Calculated properties

According to an optimally tuned hybrid (PBE-based, with a spin-orbit correction), rhombohedral SrPbS<sub>2</sub> in #166 has a computed excess of the least direct gap over the band gap, by the optimally tuned hybrid of 0.00 eV.